ordered Ge0.3Si0.7 (space group Imm2), +1.5% biaxial strain in the (001) plane / PBE / volume 21.8 Å3/atom
CuSrSb (space group P63/mmc), +1% biaxial strain in the (0001) plane / PET-MAD-S 1.6 (machine-learned potential) / volume 26.4 Å3/atom